crystal; case; functional; remark; result
InAlP2 (P-4m2) with Be on 12.5% of the In sites (1.4×10²¹ cm⁻³); ordered alloy, periodic array of neutral dopants, at the undoped r2SCAN lattice, no spin-orbit coupling; LAK on r²SCAN geometries; the same calculation in HSE06 missed its lab check; "optical effective mass along c of the undoped host in the rigid-band approximation at the same hole concentration 0.758 m0; optical effective mass perpendicular to the c axis of the undoped host in the rigid-band approximation at the same hole concentration 0.720 m0"
InGaZnO₄:Sb (R3m) at a doping concentration of 4.9×10²⁰ cm⁻³ (4% of Zn replaced); crystal with separate Ga and Zn layers, neutral dopants in a periodic supercell, undoped r2SCAN lattice parameters, C_s site symmetry, without SOC; TASK on r²SCAN geometries; the same calculation in HSE06 missed its lab check; "optical effective mass along the c axis (undoped host, rigid bands, same electron concentration) 0.376 m0; in-plane (⊥ c) electron optical mass for the rigid-band host at equal carrier concentration 0.366 m0"
GaAlAs₂ (P-4m2) with a substitutional Cd concentration of 3.4×10²⁰/cm³ (3.12% of Al lattice sites); ordered alloy phase, periodic dopants in the neutral charge state, undoped r2SCAN lattice vectors, spin-orbit effects omitted; r²SCAN; the same calculation in HSE06 missed its lab check; "optical effective mass along c of the undoped host in the rigid-band approximation at the same hole concentration 0.465 m0; optical effective mass perpendicular to the c axis of the undoped host in the rigid-band approximation at the same hole concentration 0.469 m0"
γ-InSe (R3m) with P on 6.25% of the Se sites (1.1×10²¹ cm⁻³); bulk layered crystal, periodic array of neutral dopants, site beside 3 In (in its layer's lower half, along z), at the undoped r2SCAN+rVV10 lattice, site symmetry 3m, no spin-orbit coupling; r²SCAN on r²SCAN+rVV10 geometries; "the same calculation in HSE06 missed its lab check; another form is close in energy, and other methods may prefer it"; "optical effective mass along c of the undoped host in the rigid-band approximation at the same hole concentration 0.333 m0; optical effective mass perpendicular to the c axis of the undoped host in the rigid-band approximation at the same hole concentration 1.35 m0"